Computed values

V$_4$AlSn (Cmmm) | r²SCAN | V–V nearest-neighbor distance 2.56 Å | shortest V–Al distance 2.77 Å | shortest V–Sn distance 2.77 Å
LaRhCuAl$_2$ (P4/nmm) | r²SCAN | real dielectric function ε$_1$(633 nm) -6.7 | Im(ε) at 633 nm 20
Hf$_8$C$_5$N$_3$ (R$\bar{3}$m) | r²SCAN | formation energy -1.46 eV per atom
Rb$_3$Ce$_3$InS$_8$ (R$\bar{3}$m) | r2SCAN+rVV10 | shortest In–S distance 2.70 Å | shortest Ce–S distance 2.81 Å | shortest Rb–S distance 3.32 Å
Ca$_9$Mn$_2$N$_8$ (Cm) | r²SCAN | formation energy -0.95 eV per atom
La$_2$Pt$_3$ (Cmce) | r²SCAN | unscreened Drude ħω_p 2.28 eV | lowest of the three principal unscreened plasma energies 1.99 eV | lowest-energy plasmon 11.28 eV | solar energy absorption of an opaque layer 47 % | daylight transmittance of a 10 nm film 26 % | spectral width of the hyperbolic regime 0.00 eV
C$_6$H$_{16}$FeN$_2$O$_6$P$_2$ (P$\bar{1}$) | r2SCAN+rVV10 shifted to the HSE06 gap | real part of the refractive index at 589 nm with the electric field 41° off the a axis 1.73 | n(589 nm) at 25° from c 1.93 | n(589 nm) at 32° from the b axis 2.23
Sn4SiS6 (Cc) | r2SCAN+rVV10 (remark: elastically unstable) | second-order elastic constant C$_{46}$ 7.1 GPa